First-principles data

| compound | space group | system | functional | remark | result |
|---|---|---|---|---|---|
| hexagonal NaBaPdH3 | #194 | positive charge carriers (holes) | r2SCAN with spin–orbit coupling | - | highest power factor over relaxation time (300 K) 12 ×10¹⁰ W/(m K² s); highest power factor over relaxation time (600 K) 25 ×10¹⁰ W/(m K² s); highest power factor over relaxation time (900 K) 32 ×10¹⁰ W/(m K² s) |
| triclinic Ba2YGaS5 | #2 | positive charge carriers (holes) | r2SCAN with spin–orbit coupling | - | highest power factor over relaxation time (300 K) 5.1 ×10¹⁰ W/(m K² s); highest power factor over relaxation time (600 K) 11 ×10¹⁰ W/(m K² s); highest power factor over relaxation time (900 K) 15 ×10¹⁰ W/(m K² s) |
| monoclinic LiCaGaN2 | #14 | positive charge carriers (holes) | HSE06 with spin–orbit coupling | - | highest power factor over relaxation time (300 K) 16 ×10¹⁰ W/(m K² s); highest power factor over relaxation time (600 K) 44 ×10¹⁰ W/(m K² s); highest power factor over relaxation time (900 K) 68 ×10¹⁰ W/(m K² s) |
| cubic In4AsP3 | #215 | positive charge carriers (holes) | r2SCAN with spin–orbit coupling | The undoped crystal's own electrons and holes change the coefficient by 10 μV/K or more up to 10¹⁸ per cm³ at 900 K, and the second set's often at heavier doping and lower temperature too. Those values hang on the gap, and on giving electrons and holes the same relaxation time. r2SCAN usually makes a gap too narrow. HSE06 gives these bands a gap of 1.10 eV | highest power factor over relaxation time (300 K) 11 ×10¹⁰ W/(m K² s); highest power factor over relaxation time (600 K) 37 ×10¹⁰ W/(m K² s); highest power factor over relaxation time (900 K) 71 ×10¹⁰ W/(m K² s) |
| Ba2MgH6 | P-3m1 | holes | r2SCAN with spin–orbit coupling | - | highest power factor over relaxation time (300 K) 25 ×10¹⁰ W/(m K² s); highest power factor over relaxation time (600 K) 48 ×10¹⁰ W/(m K² s); highest power factor over relaxation time (900 K) 67 ×10¹⁰ W/(m K² s) |
| alpha-zirconium nitride iodide | - | positive charge carriers (holes) | HSE06 with spin–orbit coupling | - | highest power factor over relaxation time (with a coefficient of at least 100 microvolt per K, 300 K) 4.5 ×10¹⁰ W/(m K² s) |
| monoclinic RbGaH2AsO4F3 | #15 | electron carriers | r2SCAN with spin–orbit coupling | - | highest power factor over relaxation time (300 K) 3.1 ×10¹⁰ W/(m K² s); highest power factor over relaxation time (600 K) 8.4 ×10¹⁰ W/(m K² s); highest power factor over relaxation time (900 K) 15 ×10¹⁰ W/(m K² s) |
| monoclinic Ag2Al2Te3S | #5 | electron carriers | HSE06 with spin–orbit coupling | - | highest power factor over relaxation time (300 K) 1.7 ×10¹⁰ W/(m K² s); highest power factor over relaxation time (600 K) 6.2 ×10¹⁰ W/(m K² s); highest power factor over relaxation time (900 K) 16 ×10¹⁰ W/(m K² s) |